DFT results

Compound	Space group	System	Theory	Electron work function [eV]
(110) Y4RuPt3 surface	P4/mmm, #123	12.1 Å thick layer	optPBE-vdW	3.62
PtIn2	-	slab model of the (101) surface, ca. 11 Å thick, outermost indium exchanged for cadmium	HSE06	4.31
HfZr2Ag	P4/mmm	(110) surface, 4.4 Å film	r2SCAN	3.92
(11-20) MgHf2C surface	R-3m, #166	8.1 Å thick layer	r2SCAN+SOC	3.41